According to r²SCAN+rVV10, monoclinic Na3PaGe2Se6 (space group C2/m, monoclinic) has a protactinium 6d occupation number per atom of 2.8, a protactinium 5f occupation number per atom of 1.6, an occupied Pa 5f band centre relative to the VBM of -1.35 eV, a germanium 4s occupation number per atom of 1.9, an occupied Ge 4s band centre relative to the VBM of -6.22 eV and a germanium 4p occupation number per atom of 1.8.